Formula, Space group, Method, Remark, "Energy of mixing ΔE_mix (reference states: ScInSi2O7 and ScInGe2O7, both in space group C2) [meV per atom]"
ScInSiGeO7, P1, r²SCAN, doubtful: it includes the strain energy of another functional's geometry, 4.970